reduced-density amorphous InGaZnO4 (ρ = 5.24 g cm⁻³), Zn atom (bonded to 3 O; to 4 O without the defect; 2.29 Å from the defect) at an O vacancy (charge 0; the missing O was bonded to 1 In and 3 Zn; nearest metals Zn at 1.8 Å, In at 1.9 Å, Zn at 2.3 Å and Zn at 2.7 Å)
functional: LAK on r2SCAN geometries
remark: such values missed their lab check; a learned potential made the glass
electric quadrupole interaction constant C_Q(⁶⁷Zn): 49.9 MHz